DFT results

Calculations on an isolated sheet of GaTe (gallium(II) telluride) with GGA-PBEsol yield a mean 2D Young's modulus of 58.89 N/m. With GGA-PBEsol, we obtain for an isolated sheet of LuNaAsCl a mean 2D Young's modulus of 47.80 N/m. Calculations on an isolated sheet of BN (boron nitride) with PBE+D4 yield a mean 2D Young's modulus of 278.4 N/m. Calculations on an isolated sheet of W₂S₃Se with Stillinger-Weber (force field) yield a mean 2D Young's modulus of 122.3 N/m. Calculations on an isolated sheet of MoSeTe with GGA-PBEsol yield a mean 2D Young's modulus of 113.7 N/m. Calculations on an isolated sheet of MoS₂ (molybdenum(IV) sulfide) with revPBE yield a mean 2D Young's modulus of 120.5 N/m. With GGA-PBE, we obtain for an isolated sheet of HfS₂ (hafnium disulphide) a mean 2D Young's modulus of 78.26 N/m. With SevenNet-0 (machine-learned potential), we obtain for an isolated sheet of NbS₂ (niobium disulphide) a mean 2D Young's modulus of 72.66 N/m. Calculations on an isolated sheet of Bi₂Te₃ (bismuth(III) telluride) with GGA-PBEsol yield a mean 2D Young's modulus of 52.03 N/m. With RPBE+D3, we obtain for a sheet of AlBAs2 a mean 2D Young's modulus of 71.25 N/m. Calculations on a sheet of PtSe2 with GFN1-xTB (tight binding) yield a mean 2D Young's modulus of 46.42 N/m. With GGA-PBEsol, we obtain for an isolated sheet of MoTe₂ (molybdenum ditelluride) a mean 2D Young's modulus of 87.72 N/m. With rev-vdW-DF2, we obtain for an isolated sheet of MgAl₂S₄ (magnesium thioaluminate) a mean 2D Young's modulus of 114.1 N/m. With GGA-PBEsol, we obtain for an isolated sheet of PbSb₂Te₄ a mean 2D Young's modulus of 76.54 N/m. With SevenNet-l3i5 (machine-learned potential), we obtain for an isolated sheet of Sc₂SeTe₂ a mean 2D Young's modulus of 55.02 N/m. With PET-OMAD-S (machine-learned potential), we obtain for an isolated sheet of TaS₂ (tantalum(IV) sulfide) a mean 2D Young's modulus of 91.61 N/m. With GGA-PBE, we obtain for a sheet of CdCl2 a mean 2D Young's modulus of 24.17 N/m. With GGA-PBE, we obtain for an isolated sheet of YCl₃ (yttrium(III) chloride) a mean 2D Young's modulus of 10.74 N/m. With MACE-MPA-0 (machine-learned potential), we obtain for a sheet of TaTe2 a mean 2D Young's modulus of 50.43 N/m. With GGA-PBEsol, we obtain for an isolated sheet of WS₂ (tungsten disulphide) a mean 2D Young's modulus of 148.0 N/m. Calculations on an isolated sheet of ZrSnSe₄ with GGA-PBE yield a mean 2D Young's modulus of 42.70 N/m. With GGA-PBEsol, we obtain for an isolated sheet of ZrS₂ (zirconium(IV) sulfide) a mean 2D Young's modulus of 77.60 N/m. Calculations on a sheet of PbBr2 with PW91 yield a mean 2D Young's modulus of 14.13 N/m. Calculations on an isolated sheet of InTe (indium monotelluride) with LDA yield a mean 2D Young's modulus of 46.72 N/m.